Calculated properties

We ran LDA on Bi2SSe2 (space group C2/m) and found that its mean atomic volume is 26 A^3/atom.